Computed values

| Compound | Case | Functional | Remark | Reaction energy (each species adsorbed separately) [eV] |
|---|---|---|---|---|
| the reaction CH2CH* → CH2C* + H* on Ru(10-15) | - | optB88-vdW//rev-vdW-DF2 | not checked against measurements | -0.68 |
| CH3OH* dissociation to CH2OH* + H* on F/Mo(110) with 10.7 F atoms/nm² | A = 1.12 nm² | r2SCAN+rVV10//rev-vdW-DF2 | not checked against measurements; the layer rearranges into a lower form than its reference; the layer rearranges into a higher form than its reference, and a lower one may exist; the layer has a lower arrangement that the search missed | 0.13 |